O vacancy with 2 N in place of 2 O beside it near the interface of amorphous Al2O3 on amorphous InGaZnO4, 1.2 Å deep in a-Al2O3, measured from interface 1 by r2SCAN (remark: one site in one model; shallow levels aren't counted; the defect moves or rebonds away from this site; includes a wider rearrangement of the stack) -> stable defect charge at EF − EV = 0, with EV that of a-InGaZnO4 4 e, equilibrium defect charge in the n-type limit, EF = EC of amorphous InGaZnO4 0.00 e
O vacancy with added N near the amorphous SiO2/amorphous InGaZnO4 interface (model 2), 2.3 Å deep in a-InGaZnO4, measured from interface 1 by HISS (remark: one site in one model; shallow levels aren't counted; includes a wider rearrangement of the stack) -> stable defect charge at EF − EV = 0, with EV that of a-InGaZnO4 3 e, equilibrium defect charge in the n-type limit, EF = EC of amorphous InGaZnO4 -1 e